DFT results

r2SCAN+rVV10 predicts that the reaction HfCp(NMe2)3 → C11H22HfN3* + H* (by C-H scission; HfCp(NMe2)3 = (cyclopentadienyl)tris(dimethylamido)hafnium) at a full inhibitor layer of butanal (bound by butanal → C4H7O* + ½ H2; 3.8 per nm²) on bare (0001) face of ruthenium (A = 1.57 nm² per cell) (remark: an unconfirmed saddle) has a Bader atomic charge of the Ru atom taking part in the reaction, at the transition state of 0.03 e, a Bader atomic charge of the C atom taking part in the reaction, at the transition state of 0.57 e and a Bader atomic charge of the H atom taking part in the reaction, at the transition state of -0.19 e.